| crystal | case | theory | remark | result |
|---|---|---|---|---|
| indium monophosphide | beryllium–phosphorus complex (BeIn–PIn), charge +1, atom: Be with 4 P at 2.19 to 2.49 Å, part of the defect | PBEsol ΔSCF on r²SCAN geometries | such values missed their lab check, which had only other elements; one k-point can split like atoms by about 0.3 eV | Be 1s binding energy minus that of beryllium substituting for indium in charge state -1 0.69 eV |
| 4H-carborundum | beryllium–fluorine complex (BeSi–FC), 4H polytype, charge -1, on the C site with 4 Si at 1.89 Å and the Si site with 4 C at 1.89 to 1.90 Å, atom: Be with 3 C at 1.81 to 1.86 Å and 1 F at 1.93 Å, part of the defect | r²SCAN ΔSCF | such values missed their lab check, which had only other elements | Be 1s binding energy minus that of beryllium substituting for silicon in charge state -2 1.32 eV |